Crystal & Space group & Theory & Top edge of the filled d states [eV] \\
\hline
Pd5 Se4 & P2_1/c, No. 14 & DFT (r2SCAN) & -1.46 \\
Pd2 Se1 & Pnma, No. 62 & DFT (r2SCAN) & -1.15 \\